formula & space group & case & method & remark & result \\
\hline
HfZrO4 & Pc & Al on Hf's site next to Al on Hf's site, an ordered alloy & hybrid DFT (HSE06) & the host may rearrange around Al_Hf–Al_Hf(0); the host may rearrange around Al_Hf(+1) & binding energy (> 0 is attractive) for Fermi level at the host's own trapped hole's level 1.12 eV \\
PbBeF4 & Pnma & (100) surface, ending in Pb over F, from the bulk band edges & hybrid DFT (HSE06) & - & EA 0.35 eV \\